Calculated properties

| Compound | Symmetry | System | Method | Remark | Result |
|---|---|---|---|---|---|
| TiTaSi2 | Pmc21 | - | optB86b-vdW | doubtful: it includes the strain energy of another functional's geometry | ΔHf -0.6 eV atom⁻¹ |
| BiSbSTe2 | P2/m | - | SCAN+rVV10 | - | mean atomic volume 31 Å^3/atom |
| W3Te | Pm-3n | cell parameters taken from Nb3Te | r2SCAN | - | calculated Eg 0.0 eV |
| ScAuTe2 | R-3m | - | HSE06 | - | mean atomic volume 33 Å^3/atom |
| Al4GeO8 | C2/m | - | PBEsol | - | transverse sound velocity vt of the polycrystalline aggregate 5.010 km/s; Debye temperature (elastic) 771.1 K |
| MnVCo6Ga4 | C2/m | - | r²SCAN+rVV10 | doubtful | ΔHf -0.2 eV atom⁻¹ |
| TeO3 | R-3c | -1.5% uniaxial strain along [0001] | RS-DDH | - | calculated lowest direct bandgap 3.382 eV |
| Nb3Ge2Sn | P3m1 | - | LDA | - | mean atomic volume 21 Å^3/atom |